Q: What does LDA give for Y:Hf₀.₅Zr₀.₅O₂ in the antipolar Pbca phase, 12.5 cation% Y, with compensating V_O on 3.12% of O sites (clamped to the polar phase's (001) plane at +2% biaxial strain, in its own lowest orientation, one quasi-random Hf14Zr14Y4O62 cell) (remark: not checked against measurements)?
A: The ΔE relative to the polar Pca2_1 film is -17.0 meV per formula unit.

Task: estimate the HSE06 on r²SCAN+rVV10 geometries result for tetragonal P42/nmc HfO₂ with Al and Ta substituting 6.25% and 6.25% of the cations, respectively (clamped to the polar phase's (001) plane at 0% biaxial strain, in its own lowest orientation, one quasi-random Hf28Al2Ta2O64 cell) (remark: the same calculation in r2SCAN+rVV10 missed its lab check; the tetragonal cell is distorted, and is tetragonal only on average).
Answer: ΔE relative to the polar Pca2_1 film 22.4 meV per formula unit